r2SCAN ΔSCF on r2SCAN+rVV10 geometries run on amorphous Si3N4 (NH2: 4.3 nm⁻², NH: 4.3 nm⁻²), N atom (bonded to 2 H and N; donating an H bond to N) of intact adsorbed N2H4, coverage 0.86 per nm² (remark: its lab check passed, but had no case like this; one small patch, and a learned potential made the glass; the surface is metastable, as it has a lower form) finished: N 1s BE (vs. E_vac of the adsorbate-free surface, one-point calibration to experiment) = 404.48 eV, ΔEB(N 1s) relative to the substrate line = 3.46 eV, initial-state contribution to the N 1s core-level shift relative to the substrate peak = 2.25 eV, final-state (screening) contribution to the N 1s binding energy shift from the substrate line = 1.21 eV